First-principles data

[rev-vdW-DF2] zirconium molybdenum ruthenium silicide (Zr2MoRu3Si3) in Amm2, no. 38 (remark: doubtful: the average over energy may be far from the value at the Fermi level itself, and can even change the other way): density of electronic states g(E) within roughly 0.2 eV on either side of the Fermi level = 0.587 states/eV per atom
[PBE] AgSbSe2 in P4/mmm, -0.75% uniaxial strain along [110]: density of electronic states g(E) within roughly 0.2 eV on either side of the Fermi level = 0.290 states/eV per atom, average Fermi velocity = 4.152 10⁵ m/s
[PBEsol] lithium niobium oxide (Li4NbO4) in I4/m, no. 87, ε_biax = +0.5% in the (001) plane (remark: doubtful: the k-mesh, or the interpolation on it, may be too coarse): density of electronic states g(E) within roughly 0.2 eV on either side of the Fermi level = 0.030 states/eV per atom
[PW91] intermetallic Ta3W4Ag in Pm, no. 6, +1% uniaxial strain parallel to [010]: density of electronic states g(E) within roughly 0.2 eV on either side of the Fermi level = 0.712 states/eV per atom